According to r2SCAN, Sr2Mg3InSn4 (P-4m2) has a nearest neighbours (Mg–Sn) of 2.77 Å, a nearest neighbours (In–Sn) of 2.96 Å and a nearest neighbours (Sr–Mg) of 3.70 Å.

At the r2SCAN level, Pd₂TiSb (P4/mmm, tetragonal) shows a nearest neighbours (Pd–Pd) of 2.84 Å and a nearest neighbours (Ti–Sb) of 2.84 Å.

At the r²SCAN+rVV10 level, Pt₃Bi₄Te₂ (P31m, trigonal) shows a nearest neighbours (Pt–Te) of 2.68 Å and a nearest neighbours (Pt–Bi) of 2.76 Å.

According to r²SCAN+U+rVV10, InCrSbF₆ (P1, triclinic) has a nearest neighbours (Cr–F) of 1.93 Å, a nearest neighbours (Sb–F) of 1.95 Å and a nearest neighbours (In–F) of 2.33 Å.